Task: estimate the DFT-HSE06 result for an O dangling bond (backed by one Si) with added F near the interface of SiO2 on Si(001) (model 3) (d_int = 5.4 Å (in a-SiO₂, from interface #1)) (remark: one site in one model; one charge is only metastable; a lower structure may be missing; the passivant doesn't stay bonded at the defect; the defect moves or rebonds away from this site; this method missed its lab check).
Answer: transition level above valence band of Si (0/-1) -0.50 eV and transition level above valence band of Si (-1/-2) 1.46 eV

Task: estimate the HISS result for a Si vacancy with added 4 H near the interface of Si3N4 on Si(001) (1.2 Å into the Si from interface 1) (remark: one site in one model; one charge is only metastable; a nearby site is lower; a lower state of another sort isn't counted; includes a wider rearrangement of the stack; its depth differs with its charge; the same calculation in HSE06 missed its lab check).
Answer: transition level above valence band of Si (+2/+1) -0.59 eV

Task: estimate the DFT-r2SCAN result for V_Si near the HfSiO₄/Si(001) interface (8.6 Å into the silicon beneath its HfSiO₄-covered top (001) surface (interface 1), position bonded to 4 Si) (remark: one site in one model; the defect moves or rebonds away from this site; not converged with the cell's size; the same calculation in HSE06 missed its lab check).
Answer: transition level above valence band of Si (0/-1) 0.40 eV

Task: estimate the DFT-HSE06 result for an S-substituted two-Si-backed N dangling bond in the interface region of Si₂N₂O on Si(001) (d_int = 0.4 Å (in a-Si₂N₂O, from interface #1)) (remark: one site in one model; one charge is only metastable; a nearby site is lower; a lower state of another sort isn't counted; includes a wider rearrangement of the stack; its depth differs with its charge; this method missed its lab check).
Answer: transition level above valence band of Si (+1/0) -1.08 eV

Q: What does DFT-HSE06 give for V_O near an interface of ZrO₂/SiO₂/Si(001) (a-ZrO₂ region, 3.7 Å from interface 3 (second interface of SiO₂ with ZrO₂), 3-fold coordinated to Zr) (remark: one site in one model; a lower structure may be missing; this method missed its lab check)?
A: The transition level above valence band of Si (+2/0) is 0.59 eV, the transition level below conduction band of Si (+2/0) is 0.53 eV, the transition level above valence band of amorphous ZrO2 (+2/0) is 3.83 eV, the transition level below conduction band of amorphous ZrO2 (+2/0) is 1.23 eV, the transition level above valence band of amorphous SiO2 (+2/0) is 4.44 eV and the transition level below conduction band of amorphous SiO2 (+2/0) is 3.03 eV.

Q: What does DFT-HSE06 give for an O vacancy decorated with 2 H atoms in the interfacial region of HfO₂ on Si(001) (in amorphous HfO₂, 6.5 Å from interface 1, where the upper (001) face of Si meets HfO₂) (remark: one site in one model; a metastable level; the passivant doesn't stay bonded at the defect; an unsure charge correction; its depth differs with its charge; this method missed its lab check)?
A: The transition level above valence band of Si (+4/+3) is 0.61 eV.

Q: What does TASK give for interstitial O near the interface of Hf0.5Zr0.5O2/SiO2 on Si(001) (0.7 Å into the amorphous SiO2 from interface 2, the first interface of SiO2 with Hf0.5Zr0.5O2, bonded to 1 Hf + 2 Zr at charge 0, bonded to 1 Hf + 2 Si at charge -2) (remark: one site in one model; one charge is only metastable; the defect moves or rebonds away from this site; its depth differs with its charge; the same calculation in HSE06 missed its lab check)?
A: The transition level above valence band of Si (0/-2) is -2.07 eV.

Task: estimate the HISS result for interstitial H near the interface of Al2O3 on Si(001) (0.2 Å into the amorphous Al2O3 from interface 1, the upper (001) face of Si against Al2O3, bonded to 1 O at charge +1, bonded to 1 Si at charge -1) (remark: one site in one model; a metastable level in HSE06; includes a wider rearrangement of the stack; its rebonding leaves an atom further out short of a bond; not converged with the cell's size; its depth differs with its charge; the same calculation in HSE06 missed its lab check).
Answer: transition level above valence band of Si (+1/0) 1.15 eV

Task: estimate the TASK result for the Si-Si + S complex at a regular bond near the Si₄O₅N₂/Si(001) interface (d_int = 0.1 Å (in a-Si₄O₅N₂, from interface #2)) (remark: one site in one model; a metastable level in HSE06; the passivant doesn't stay bonded at the defect; includes a wider rearrangement of the stack; the same calculation in HSE06 missed its lab check).
Answer: transition level above valence band of Si (-1/-2) 0.91 eV